DFT results

Ba2SrWO6 (R-3, no. 148), niobium replacing tungsten, under the most favorable growth conditions for the defect; r2SCAN with HSE06 band edges (remark: further charges may be stable); energy of formation for net charge -1 with the electron chemical potential at the VBM: 2.18 eV